Computed values

r2SCAN meta-GGA gives Co substituting for Si at the (011) twin boundary in C54 TiSi2 (0.88 solute atoms per nm², with a the shortest axis and c the longest) a closest Co-Si approach of 2.31 Å, a closest Co-Ti approach of 2.52 Å, a Bader charge of the Co solute of -0.43 e and an increase in normal expansion over the pure, solute-free grain boundary of 0.00 Å.